Computed values

Calculations on the gas-phase dissociative ionization e⁻ + FeBr(CO) → FeBr⁺ + CO + 2 e⁻ with r2SCAN-D4//ωB97X-D3(BJ) (remark: not checked against measurements) yield a thermochemical threshold at 0 K of 9.99 eV.